DFT results

[DFT-HSE06] h-BN, Mg_B-Va_N complex, at the measured lattice, charge +1, spin 1/2, about Cs symmetry, nucleus: N with 3 B at 1.46 to 1.49 Å, 2.5 Å from the atom with the most spin, mean of 2 alike: ¹⁴N principal hyperfine coupling constant (smallest in magnitude) = 1.42 MHz, nitrogen-14 hyperfine interaction tensor eigenvalue with the middle absolute value = 1.58 MHz, ¹⁴N hyperfine A-tensor eigenvalue with the largest absolute value = 2.95 MHz, core-polarization contribution to the ¹⁴N isotropic hyperfine coupling constant = -0.36 MHz
[DFT-HSE06] β-Si₃N₄ in P6₃/m, Hf_Si-Va_N complex, charge 0, spin 1/2, on the N site with 3 Si at a mean 1.73 Å, about Cs symmetry, nucleus: N with 3 Si at 1.72 to 1.75 Å, 3.52 Å from the atom with the most spin, mean of 2 alike: ¹⁴N principal hyperfine coupling constant (smallest in magnitude) = 9.63 MHz, nitrogen-14 hyperfine interaction tensor eigenvalue with the middle absolute value = 9.77 MHz, ¹⁴N hyperfine A-tensor eigenvalue with the largest absolute value = 16.2 MHz, core-polarization contribution to the ¹⁴N isotropic hyperfine coupling constant = -1.85 MHz
[DFT-HSE06] wurtzite GaN, Au_Ga center, charge 0, spin 1, about Cs symmetry, nucleus: N with 3 Ga at 1.88 to 1.93 Å and 1 Au at 2.12 Å, 2.12 Å from the atom with the most spin, mean of 2 alike (remark: the ground state is unsure): ¹⁴N principal hyperfine coupling constant (smallest in magnitude) = -0.50 MHz, nitrogen-14 hyperfine interaction tensor eigenvalue with the middle absolute value = 1.87 MHz, ¹⁴N hyperfine A-tensor eigenvalue with the largest absolute value = 10.5 MHz, core-polarization contribution to the ¹⁴N isotropic hyperfine coupling constant = -4.21 MHz
[DFT-HSE06] baddeleyite-type HfO₂, Zr_Hf-Nᵢ complex, charge +2, spin 1/2, about C1 symmetry, nucleus: N with 2 O at 1.35 to 1.36 Å, 1 Zr at 2.40 Å and 3 Hf at 2.59 to 2.93 Å, part of the defect and with the most spin: ¹⁴N principal hyperfine coupling constant (smallest in magnitude) = 1.39 MHz, nitrogen-14 hyperfine interaction tensor eigenvalue with the middle absolute value = 3.18 MHz, ¹⁴N hyperfine A-tensor eigenvalue with the largest absolute value = 131 MHz, core-polarization contribution to the ¹⁴N isotropic hyperfine coupling constant = -42.2 MHz
[DFT-HSE06] cubic diamond (C), B_C-N_C complex, charge -1, spin 1/2, about Cs symmetry, nucleus: N with 2 C at 1.45 Å and 1 B at 1.52 Å, part of the defect, 2.0 Å from the atom with the most spin: ¹⁴N principal hyperfine coupling constant (smallest in magnitude) = 83.3 MHz, nitrogen-14 hyperfine interaction tensor eigenvalue with the middle absolute value = 83.5 MHz, ¹⁴N hyperfine A-tensor eigenvalue with the largest absolute value = 120 MHz, core-polarization contribution to the ¹⁴N isotropic hyperfine coupling constant = -11.1 MHz
[DFT-HSE06] A-type La₂O₃, N_O-N_O complex, charge -1, spin 1/2, on the O site with 6 La at a mean 2.73 Å and the O site with 4 La at a mean 2.39 Å, about Cs symmetry, nucleus: N with 6 La at 2.73 to 2.79 Å, 1 O at 3.07 Å and 1 N at 3.12 Å, part of the defect and with the most spin (remark: this charge is never the stable one): ¹⁴N principal hyperfine coupling constant (smallest in magnitude) = -20.8 MHz, nitrogen-14 hyperfine interaction tensor eigenvalue with the middle absolute value = -21.6 MHz, ¹⁴N hyperfine A-tensor eigenvalue with the largest absolute value = 83.2 MHz, core-polarization contribution to the ¹⁴N isotropic hyperfine coupling constant = -36.6 MHz
[DFT-HSE06] wurtzite AlN in P6₃mc, Tc_Al center, charge -1, spin 5/2, about C3v symmetry, nucleus: N with 3 Al at 1.83 to 1.84 Å and 1 Tc at 2.15 Å, 2.15 Å from the atom with the most spin, mean of 3 alike: ¹⁴N principal hyperfine coupling constant (smallest in magnitude) = 1.81 MHz, nitrogen-14 hyperfine interaction tensor eigenvalue with the middle absolute value = 2.03 MHz, ¹⁴N hyperfine A-tensor eigenvalue with the largest absolute value = 2.24 MHz, core-polarization contribution to the ¹⁴N isotropic hyperfine coupling constant = -1.20 MHz
[DFT-HSE06] cubic GaP, N_P-Si_Ga complex, charge 0, spin 1/2, about Cs symmetry, nucleus: N with 1 Si at 1.83 Å and 3 Ga at 2.12 to 2.14 Å, part of the defect, 1.83 Å from the atom with the most spin (remark: probably depends on the cell's size): ¹⁴N principal hyperfine coupling constant (smallest in magnitude) = 216 MHz, nitrogen-14 hyperfine interaction tensor eigenvalue with the middle absolute value = 217 MHz, ¹⁴N hyperfine A-tensor eigenvalue with the largest absolute value = 218 MHz, core-polarization contribution to the ¹⁴N isotropic hyperfine coupling constant = 6.33 MHz
[DFT-HSE06] sinoite (Si₂N₂O), Co_Si center, charge -1, spin 2, about C1 symmetry, nucleus: N with 2 Si at 1.68 Å and 1 Co at 1.88 Å, 1.88 Å from the atom with the most spin, mean of 2 alike: ¹⁴N principal hyperfine coupling constant (smallest in magnitude) = 5.72 MHz, nitrogen-14 hyperfine interaction tensor eigenvalue with the middle absolute value = 8.31 MHz, ¹⁴N hyperfine A-tensor eigenvalue with the largest absolute value = 10.5 MHz, core-polarization contribution to the ¹⁴N isotropic hyperfine coupling constant = -2.11 MHz
[DFT-HSE06] zincite (ZnO), Ag_Zn-N_O complex, charge -1, spin 1/2, about C3v symmetry, nucleus: N with 3 Zn at 1.92 Å and 1 Ag at 2.14 Å, part of the defect and with the most spin: ¹⁴N principal hyperfine coupling constant (smallest in magnitude) = -5.86 MHz, nitrogen-14 hyperfine interaction tensor eigenvalue with the middle absolute value = -5.86 MHz, ¹⁴N hyperfine A-tensor eigenvalue with the largest absolute value = 75.8 MHz, core-polarization contribution to the ¹⁴N isotropic hyperfine coupling constant = -28.2 MHz